Simulation summary

CHC(C)CH(O)CC adsorbed on Ir(100) by rev-vdW-DF2 -> shortest C-Ir distance (adsorbate C, surface Ir) 1.93 Å, shortest O-Ir distance (adsorbate O, surface Ir) 2.12 Å, max. C-C bond length (adsorbate) 1.58 Å, longest C-H bond length in the adsorbate 1.10 Å, intra-adsorbate C–O bond length 1.44 Å